First-principles data

K3Mg2PaSe6 in C2/m, No. 12 / r2SCAN+rVV10 / band centre from the valence band top (filled shells, Se 4p): -1.35 eV
K3Na(BO3)2 in P-3m1 / r2SCAN meta-GGA / mean electron mass: 9.30 electron masses